Cu(111)/HfO2(001) (baddeleyite type) interface
functional: r2SCAN+rVV10 with HSE06 band edges
n-type barrier height: 1.74 eV

R-3m Bi(0001) on Pm-3m TlBr(110)
functional: r2SCAN+rVV10 with HSE06 band edges
remark: this method failed a lab check: a barrier's change between two metals on one substrate
n-type barrier height: 0.171 eV
p-type barrier height: 1.68 eV